Computed values

Task: estimate the MS0 result for Hf₃C₂Si (space group P6₃/mmc).
Answer: DOS within ~0.4 eV of EF 0.255 states/eV per atom